{"compound": "Ti5Ge2Si", "space_group": "Fmmm, no. 69", "system": "Ti_Ge^{0}, vs. pure elements, 32 atoms/cell", "method": "hybrid DFT (HSE06)", "remark": "doubtful: it includes the strain energy of another functional's geometry", "ΔEf [eV]": 2.4}
{"compound": "TiRu2IrCo4", "space_group": "C2/m, no. 12", "system": "V_Ti^{0}, vs. pure elements, 32 atoms/cell", "method": "PET-OMat-S (machine-learned potential)", "ΔEf [eV]": 3.4}
{"compound": "Nb3AlC2N2", "space_group": "P3m1, no. 156", "system": "V_N^{0} (next to 1 Al and 3 Nb), vs. pure elements, 32 atoms/cell", "method": "SCAN", "remark": "doubtful: it includes the strain energy of another functional's geometry", "ΔEf [eV]": 2.5}
{"compound": "Y3NiIn3Si2", "space_group": "P31m, no. 157", "system": "Ni_In^{0}, vs. pure elements, 27 atoms/cell", "method": "DFT (r2SCAN)", "ΔEf [eV]": 0.0}
{"compound": "Cs3CuF6", "space_group": "P-1", "system": "neutral F vacancy (site 3 of 3), 30-atom cell, from the pure elements", "method": "r2SCAN+D4", "remark": "doubtful: it includes the strain energy of another functional's geometry", "ΔEf [eV]": 2.4}
{"compound": "WTiMo2Se8", "space_group": "Imm2", "system": "neutral Mo-on-Se antisite (site 1 of 4), 24-atom cell, from the pure elements", "method": "rVV10", "remark": "doubtful: the cells may differ in a second way, such as a distortion that only some of them made, so their differences needn't come from the stated change", "ΔEf [eV]": 3.6}
{"compound": "La6GeBi2Te3", "space_group": "C2/m", "system": "neutral Ge-on-Te antisite (site 2 of 2), 36-atom cell, from the pure elements", "method": "r2SCAN+rVV10", "remark": "doubtful: it includes the strain energy of another functional's geometry", "ΔEf [eV]": 1.7}
{"compound": "Pd4Ag2Cu3", "space_group": "C2/m", "system": "neutral Ag vacancy, 36-atom cell, from the pure elements", "method": "r2SCAN+SOC", "remark": "doubtful: it includes the strain energy of another functional's geometry", "ΔEf [eV]": 1.4}
{"compound": "Hf4BN2", "space_group": "Cmcm, no. 63", "system": "V_Hf^{0} (next to 2 B and 3 N), vs. pure elements, 42 atoms/cell", "method": "PET-MAD-S 1.6 (machine-learned potential)", "ΔEf [eV]": 2.9}
{"compound": "ordered PtSe1.6Te0.4", "space_group": "P-3m1, no. 164", "system": "V_Se^{0} (site 4 of 4), vs. pure elements, 45 atoms/cell", "method": "r2SCAN+D3(BJ)", "ΔEf [eV]": 2.1}
{"compound": "AgGeTaO5", "space_group": "C2/c", "system": "neutral Ag vacancy, 32-atom cell, from the pure elements", "method": "MACE-MPA-0 (machine-learned potential)", "ΔEf [eV]": 0.2}
{"compound": "Sc4Au3Ge", "space_group": "R-3m, no. 166", "system": "V_Sc^{0} (14-fold site), vs. pure elements, 32 atoms/cell", "method": "PET-OMat-S (machine-learned potential)", "ΔEf [eV]": 1.6}
{"compound": "ordered MoSSe0.5Te0.5", "space_group": "P-6m2, no. 187", "system": "Se_S^{0} (site 2 of 2), vs. pure elements, 36 atoms/cell", "method": "PET-OMat-S+D3(BJ) (machine-learned potential)", "ΔEf [eV]": 0.4}
{"compound": "Sc3TaNb2C6", "space_group": "C2/m, no. 12", "system": "Nb_Sc^{0} (site 2 of 2), vs. pure elements, 36 atoms/cell", "method": "DFT (r2SCAN)", "ΔEf [eV]": -0.1}
{"compound": "Y5InSe4", "space_group": "I4/m", "system": "neutral Y interstitial, 30-atom cell, from the pure elements", "method": "SevenNet-0 (machine-learned potential)", "ΔEf [eV]": 2.8}
{"compound": "Sr4MoVO8", "space_group": "Cmmm, no. 65", "system": "Vac_O^{0} (next to 1 Mo), vs. pure elements, 28 atoms/cell", "method": "DFT (PBEsol)", "remark": "doubtful", "ΔEf [eV]": 5.7}